Computed values

monoclinic Ca3 O6 Ta1 [C2/m, No. 12] | DFT-r2SCAN | shortest Ta–O bond length 1.97 angstrom | shortest Ca–O bond length 2.28 angstrom
orthorhombic Ag4 Au8 Ga1 [Pmm2, No. 25] | DFT-r2SCAN | shortest Au–Ga bond length 2.42 angstrom | shortest Au–Au distance 2.85 angstrom | shortest Ag–Au bond length 2.86 angstrom
tetragonal Ag1 Au4 Ba2 Zn3 [P-4m2, No. 115] | DFT-r2SCAN | shortest Au–Zn bond length 2.59 angstrom | shortest Ag–Au bond length 2.76 angstrom | shortest Ba–Au bond length 3.47 angstrom
orthorhombic Ag4 Ba3 Sn4 [Immm, No. 71] | DFT-r2SCAN | shortest Ag–Sn bond length 2.77 angstrom | shortest Ba–Ag bond length 3.65 angstrom